DFT (r2SCAN) run on Sc2Mn3Si in P63/mmc finished: calculated band gap E_g = 0.00 eV
DFT (r2SCAN) run on Cs4ZnGe2O7 in P-1 finished: calculated band gap E_g = 2.95 eV
hybrid DFT (HSE06) run on CoNiRh in I4mm finished: calculated band gap E_g = 0.00 eV
hybrid DFT (HSE06) run on Ba4LaZr3O12 in Im-3m finished: calculated band gap E_g = 0.00 eV
hybrid DFT (HSE06) run on FeIrBr6 in P-31c finished: calculated band gap E_g = 1.88 eV
DFT (r2SCAN) run on Tl2CeF6 in Immm finished: calculated band gap E_g = 1.53 eV
hybrid DFT (HSE06) run on C15H16N2O5S in P-1 finished: calculated band gap E_g = 4.33 eV
hybrid DFT (HSE06) run on Li(H2S)(SH) in C2/m finished: calculated band gap E_g = 5.11 eV
hybrid DFT (HSE06) run on SrCa2WN4 in Pbca finished: calculated band gap E_g = 3.71 eV
hybrid DFT (HSE06) run on CuMn3Fe8O16 in R3m finished: calculated band gap E_g = 1.52 eV
hybrid DFT (HSE06) run on MnGe3I8 in R-3m finished: calculated band gap E_g = 2.86 eV
r²SCAN+rVV10 run on C8H24N6NiO4 in P-1 finished: calculated band gap E_g = 1.90 eV